Calculated properties

Formula, Space group, Case, measured, Functional, Remark, Result
trigonal Ti-Mn-Al compound Ti2Mn4Al3 (10-13) surface, P-3m1, -, -, r²SCAN, -, work function φ 4.26 eV
Ir2O3, R-3c, -, -, r²SCAN, -, calculated E_gap 1.26 eV
pyrite-type RuS2, Pa-3, -, smallest direct gap = 1.85 eV, HSE06, -, calculated lowest direct bandgap 2.12 eV
rhombohedral ScAlCO, R-3m, -, -, r²SCAN, -, heat of formation -1.92 eV/atom
orthorhombic BaSm2Te4 (barium samarium telluride), Pnma, -, -, HSE06, 4f levels left out, calculated E_gap 1.34 eV
CuPdS2, P42/mmc, (103) surface, -, r²SCAN, -, surface energy γ 0.64 J m⁻²
tetragonal Rb-Ga compound RbGa3 (112) surface, I-4m2, -, -, r²SCAN, -, surface energy γ 0.61 J m⁻²
tetragonal ordered CuGa0.5Al0.5S2, I-4, -, -, HSE06, -, calculated lowest direct bandgap 2.61 eV